We ran rev-vdW-DF2 on a Sb substitutional on As in GaMoAs (space group Fmm2, orthorhombic) (under +0.8% of biaxial strain in the (110) plane, 20% Sb) and found that its density of states within about 0.4 eV of the Fermi level is 0.280 states/eV per atom. We ran DFT (PBEsol) on GaAl3ZnCdO8 (space group R3m, rhombohedral) and found that its formation energy is -2.38 eV/atom. When a nanosheet of Sn3GeC4 is calculated with PBE+D3(BJ), the electron affinity is 3.45 eV. We ran MACE-MPA-0 (machine-learned potential) on the (111) surface of fluorite-type PtSn2 (space group Fm-3m) (7.4 Å film) and found that its surface energy is 0.51 J/m2. We ran HSE06 hybrid DFT on WIrO5 (space group Pm, monoclinic) and found that its largest spin moment on one atom is 0.552 μB. When neutral interstitial Cu in Zn2CdS2Se (space group I-4m2, tetragonal) (30-atom cell, from the pure elements) is calculated with DFT-LDA (remark: doubtful: it includes the strain energy of another functional's geometry), the formation energy is 2.02 eV. When the neutral Sb vacancy (next to 1 Al and 3 Ga) in Al3Ga2PSb4 (space group Cm, monoclinic) (30-atom cell, from the pure elements) is calculated with PET-OMat-S (machine-learned potential), the formation energy is 2.55 eV. When the (110) surface of NiPdCo2 (space group Pmmm, orthorhombic) (6.2 Å film) is calculated with DFT (PBEsol), the mean distance to the nearest neighbour is 2.414 Å, the distance between the film's outermost nuclei is 4.301 Å and the shortest distance between two atoms is 2.319 Å. We ran r2SCAN+rVV10 on the (111) surface of fluorite-type cobalt disilicide (space group Fm-3m, cubic) (12.3 Å film) and found that its work function is 5.21 eV. In the lab, CoSi2 (Fm-3m) shows a work function of 4.4 eV (approximate mid-value of reported values). We ran DFT (PBEsol) on neutral interstitial H in Al6NbTi (space group C2/m, monoclinic) (24-atom cell) and found that its largest shift of a host atom is 0.083 Å. We ran DFT-LDA on the (110) surface of RuFe (space group P4/mmm, tetragonal) (9.1 Å film) (remark: doubtful) and found that its density of states within about 0.2 eV of the Fermi level is 1.725 states/eV per atom. When the neutral Ge self-interstitial in Ni4Hf4Si3Ge (space group P-43m, cubic) (24-atom cell, from the pure elements) is calculated with DFT (PBE), the formation energy is 3.34 eV.